According to r2SCAN+rVV10, the band of the O-H stretch of weakly hydrogen-bonded OH bonded to Si (the lower in wavenumber of 2 such; 2 modes per cell) at the reacting site before the step O-H* + Mo(NtBu)2(NMe2)2 → O-Mo(NtBu)2(NMe2)* + HNMe2 on α-cristobalite SiO2(101) with 4.9 single silanols per nm² (1.6 nm² cell) has a ⟨d⟩ of the stretching bonds of 0.968 angstrom, a Cartesian harmonic force constant k coupling the two atoms along their bond of 47.1 eV/Å² and a H···O hydrogen-bond length of 2.30 angstrom.